Computed values

formula; case; functional; result
atomic B on the Si/Ti-terminated TiSi(210) surface; axes b < c < a, 1.0 B atoms/nm², most stable site; rev-vdW-DF2; "Δz of B from the topmost clean-surface atoms (positive outward) 0.52 Å; distance from the boron atom to its nearest silicon neighbor 2.04 Å; distance from the boron atom to its nearest titanium neighbor 2.10 Å; QTAIM charge of B -1.30 e"
transition-state structure for B diffusing into the Ru(10-11) slab; 1.5 B atoms/nm², between its most stable site up to 2.15 Å deep and that 2.15 to 4.3 Å deep; rev-vdW-DF2; "Δz of B from the topmost clean-surface atoms (positive outward) -2.58 Å; distance from the boron atom to its nearest ruthenium neighbor 1.90 Å; QTAIM charge of B 0.54 e"